compound & symmetry & system & theory & remark & result \\
\hline
BeZn$_3$Te$_4$ & P$\bar{4}$3m, cubic & Cd on the Zn site (Cd$_{\mathrm{Zn}}$), 1 in 12 & DFT-HSE06 & - & calculated largest gap near E$_F$ 2.612 eV; calculated highest occupied to lowest unoccupied eigenvalue gap 2.612 eV \\
Mg$_2$GaGe(010) slab & P2$_1$/m, monoclinic & 6.0 Å film & r²SCAN+SOC & - & electron work function 4.11 eV \\
TaVMoC2 & R3m & - & DFT-r2SCAN & - & average DOS within approximately ±0.4 eV of the Fermi level 0.577 states/eV per atom \\
SrSiV$_2$O$_8$(10$\bar{1}$0) slab & P$\bar{3}$, trigonal & 9.2 Å film & DFT-r2SCAN & - & surface energy σ 0.81 J m⁻² \\
PdTeSe & P21/m & (010) surface, 11.7 Å film & DFT-r2SCAN & - & surface energy σ 0.71 J m⁻² \\
BiSO & I4/mmm, tetragonal & neutral S vacancy (V$_{\mathrm{S}}$), 30-atom cell, from the pure elements & DFT-r2SCAN & - & E$_f$ 0.54 eV \\
Ni$_3$Au$_3$Te$_8$ & R$\bar{3}$m, rhombohedral & In on the Au site (In$_{\mathrm{Au}}$) (6-fold site), 1 in 6 & WC & doubtful: it includes the strain energy of another functional's geometry & substitution energy -0.63 eV \\
LaRuZn & - & (10-10) film, about 12 Å thick (on the ordered crystal's own axes), with Pr for the outermost La & DFT-PBEsol & doubtful & net spin moment 0.09 μB/atom \\
anorpiment (arsenic trisulfide) & - & Br on the S site (Br$_{\mathrm{S}}$) (site 5 of 6), 1 in 24 & DFT (LDA) & - & cell spin magnetic moment 1 μ_B; largest single-site spin moment (m$_{max}$) 0.576 μ_B \\
Mg$_6$S$_5$Se & R3, rhombohedral & - & DFT-HSE06 & - & calculated band-gap energy 4.29 eV \\
HfSnSe$_2$Te$_2$ & P$\bar{3}$m1, trigonal & neutral antisite Te on the Sn sublattice (Te$_{\mathrm{Sn}}$), 24-atom cell & r²SCAN+D3(BJ) & - & average DOS within approximately ±0.4 eV of the Fermi level 0.148 states/eV per atom \\
TaMn$_2$Si & Fm$\bar{3}$m, cubic & Ga on the Si site (Ga$_{\mathrm{Si}}$), 1 in 8 & PET-OMat-S (machine-learned potential) & - & substitution energy 0.89 eV \\